Q: What does DFT (LDA) give for Al1 B1 In1 Sb3 in Cm (Cm ordering, 57% unlike pairs)?
A: The energy per atom referenced to the Cm-ordered phase with 71% unlike pairs is 7.015 meV/atom.

Task: estimate the SOGGA11 result for Cu1 Ge1 P3 Si1 in Cm (Cm ordering, 57% unlike pairs) (remark: doubtful: it includes the strain energy of another functional's geometry).
Answer: energy per atom referenced to the Cm-ordered phase with 71% unlike pairs 47.04 meV/atom

Task: estimate the PET-OMat-S (machine-learned potential) result for AgHgInTe3 in Cm (Cm order with 57% unlike pairs).
Answer: energy per atom referenced to the Cm-ordered phase with 71% unlike pairs 8.314 meV/atom

Q: What does TM give for Ag1 Cd1 In1 Se3 in Cc (remark: doubtful: it includes the strain energy of another functional's geometry)?
A: The energy per atom referenced to the Cm-ordered phase with 71% unlike pairs is -0.583 meV/atom.